Simulation summary

Within r2SCAN+rVV10, the N-terminated tantalum nitride (11−21) (ε-TaN type)/tungsten(110) interface is found to have a work of separation of 3.87 J/m², a work of adhesion (at most twice the metal's surface energy) of 3.87 J/m², a contact angle of 90.6 degrees and a spacing of 1.18 Å.
Within r2SCAN+rVV10, a thallium indium diselenide (100) [I4/mcm]/KLaTe₂(0001) [R-3m] junction is found to have a work of separation of 0.218 J/m², a shortest distance across of 3.27 Å and an interface dipole of 1.70 eV.
an yttrium monosilicide (001) [Cmcm]/tantalum nitride (100) [Fm-3m] junction was studied in r2SCAN+rVV10, where its work of separation equals 1.73 J/m², its shortest distance across equals 2.40 Å and its contact potential equals 0.120 eV.
Within r2SCAN+rVV10, Pm-3m Ti3InN(100) on Pm-3m Ti3AlC(100) is found to have a work of separation of 5.01 J/m², a shortest distance across of 2.11 Å and a contact potential of -0.738 eV.
Within r2SCAN+rVV10, a ruthenium(0001) [P6₃/mmc]/LaMg(111) [Pm-3m] junction is found to have a work of separation of 3.09 J/m², a shortest distance across of 2.41 Å and a contact potential of 2.66 eV.
Within r2SCAN+rVV10, a potassium manganese fluoride (110) [Pm-3m]/copper tantalum selenide (110) [P-43m] junction is found to have a work of separation of 0.643 J/m², a shortest distance across of 1.96 Å and an interface dipole of 0.342 eV.
Within r2SCAN+rVV10, an antimony selenide (100) [Pnma]/barium stannate (110) [Pm-3m] junction is found to have a work of separation of 0.706 J/m², a shortest distance across of 2.17 Å and an interface dipole of 0.0778 eV.
a Hf₂N₂S(01-11) [P-3m1]/thorium tetrachloride (101) [I4₁/amd] junction was studied in r2SCAN+rVV10, where its work of separation equals 0.813 J/m², its shortest distance across equals 2.30 Å and its interface dipole equals -0.256 eV.
a titanium carbide (100) [Fm-3m]/CaIr₂P₂(10-10) [P3₂21] junction was studied in r2SCAN+rVV10 (remark: this method failed a lab check: work of separation), where its work of separation equals 1.74 J/m².
Fm-3m Ca(110) on F-43m AlP(110) was studied in r2SCAN+rVV10 (remark: this method failed a lab check: work of separation), where its work of separation equals 2.01 J/m².
a lutetium oxide (100) [Ia-3]/gallium oxide (01-12) [R-3c] junction was studied in r2SCAN+rVV10, where its work of separation equals 1.97 J/m², its shortest distance across equals 1.79 Å and its interface dipole equals -0.933 eV.
P63/mmc Nb2GaC(0001) on R-3m MoB2(10-14), fit 2 was studied in r2SCAN+rVV10, where its work of separation equals 5.08 J/m², its shortest distance across equals 2.32 Å and its contact potential equals 0.0910 eV.